Calculated properties

(110) β-AlLi surface, t_film = 4.5 Å by PET-MAD-S 1.6 (machine-learned potential) => surface energy γ 0.7 J m⁻²
(110) D03 Fe₃Ni surface, t_film = 7.9 Å by PET-OMat-S (machine-learned potential) => surface energy γ 2.2 J m⁻²